First-principles data

diamond cubic silicon (space group Fd-3m), rhenium interstitial (Re_{i}), charge 0, spin 1/2, about D2 symmetry, nucleus: Si with 4 Si at 2.35 to 2.36 Å, 4.5 Å from the atom with the most spin, mean of 4 alike, the higher in axial coupling's size of 2 such / HSE06 hybrid DFT (remark: the isotropic part lacks core polarization) / principal ²⁹Si hyperfine value (smallest in size): -22.9 MHz / principal ²⁹Si hyperfine value (middle in size): -23.5 MHz / principal ²⁹Si hyperfine value (largest in size): -25.3 MHz
3C-silicon carbide (space group F-43m), tungsten atom occupying a silicon lattice site (W_{Si}), 3C polytype, charge 0, spin 1, about Td symmetry, nucleus: Si with 4 C at 1.88 to 1.89 Å, 5.35 Å from the atom with the most spin, mean of 12 alike / HSE06 hybrid DFT (remark: the isotropic part lacks core polarization) / principal ²⁹Si hyperfine value (smallest in size): -1.04 MHz / principal ²⁹Si hyperfine value (middle in size): -1.05 MHz / principal ²⁹Si hyperfine value (largest in size): -1.32 MHz